DFT results

AgAuBr4 [C2/c] / hybrid DFT (HSE06) / calculated electronic band gap: 1.31 eV
CsKNiAs2 [Pmma] / DFT (r2SCAN) / atomic volume: 31.1 Å3/atom
La2Pt2GeSi5 [P4mm] / DFT-PBEsol / magnetic moment per atom: 0.00 μ_B/atom
NbCoSi [F-43m] / DFT (r2SCAN) / formation energy per atom: -0.62 eV/atom
MnNi2Cd [Fm-3m] / DFT (r2SCAN) / formation energy per atom: -0.07 eV/atom
Li2Ge(CN2)2 [P-3m1] / r²SCAN+rVV10 / magnetic moment per atom: 0.00 μ_B/atom
Li2NiTeO6 [Fdd2] / r²SCAN+U / magnetic moment per atom: 0.00 μ_B/atom
Fe2BeSi2 [I4mm] / DFT (r2SCAN) / crystallographic density D_x: 6.02 g/cm^3 / decomposition energy (negative if stable): 13 meV/atom / cohesion energy: 4.75 eV/atom / DOS at the Fermi level: 0.02 per eV per atom
KNaZnTe2 [C2/m] / DFT-PBE / atomic volume: 33.4 Å3/atom
β-WB / DFT-PBE / magnetic moment per atom: 0.00 μ_B/atom
RbDyO2 [R-3m] / DFT (r2SCAN) (remark: 4f moments left out) / magnetic moment per atom: 0.00 μ_B/atom
K3Nb3V2O14 [P-3m1] / r²SCAN+rVV10 / modulus of elasticity in shear: 35 GPa / modulus of elasticity: 88 GPa
NaLuTe2 [P63/mmc] / r²SCAN+rVV10 / magnetic moment per atom: 0.00 μ_B/atom
TaNi2Si2 [I4/mmm] / DFT (r2SCAN) / mismatch between the occupied parts of the Ni d band and the palladium d band: 0.25 eV
perovskite CaCrO3 / DFT-PBE / atomic volume: 10.6 Å3/atom
Sr2PH [R-3m] / DFT (r2SCAN) / atomic volume: 26.6 Å3/atom
Pd2Se3S [P-1] / hybrid DFT (HSE06) / calculated electronic band gap: 0.61 eV
Mn12F23 [P1] / r²SCAN+U+rVV10 / crystallographic density D_x: 4.04 g/cm^3 / decomposition energy (negative if stable): 46 meV/atom
Ac2MgFeO6 [C2/m] / r²SCAN+U / atomic volume: 12.4 Å3/atom
MgTiPt2As2 [R3m] / DFT (r2SCAN) / formation energy per atom: -0.84 eV/atom
TiCl3 [P-62c] / r²SCAN+rVV10 / crystallographic density D_x: 2.85 g/cm^3 / decomposition energy (negative if stable): 37 meV/atom / cohesion energy: 4.16 eV/atom [expt.: TiCl3 (hexagonal): density = 2.64 g/cm³ (298 K); TiCl3 (phase not stated): cohesive energy = 3.93 eV per atom (heats of formation)]
Ba2TiMoO6 [I4/mmm] / r²SCAN+U / atomic volume: 13.2 Å3/atom
Co9Ni7H4 [Cmmm] / DFT (r2SCAN) / crystallographic density D_x: 8.55 g/cm^3 / decomposition energy (negative if stable): 30 meV/atom / cohesion energy: 4.21 eV/atom / DOS at the Fermi level: 0.66 per eV per atom
Na2NiTiO4 [P2/m] / DFT (r2SCAN) / highest magnetic moment on any atom: 1.62 μ_B / net magnetization: 0.00 T / energy gain of the FM state over the most stable alternative spin configuration: -7 meV per magnetic atom